Within transition-state theory on rev-vdW-DF2//r2SCAN+rVV10, tricarbonyl(trimethylenemethane)ruthenium adsorbed on a full inhibitor layer of (dimethylamino)dimethyl(octyl)silane (bound by SiMe2(nOct)(NMe2) → SiC12H28N* + ½ H2; 1.1 per nm²), less one molecule per cell, on clean TiN(100) surface (1.78 nm² cell, gas at 10 Pa) (remark: not checked against measurements; its electronic state is in doubt; with estimated vibrations) is found to have a lg θeq for molecular adsorption at 250 °C, with no reactions considered of -3.9.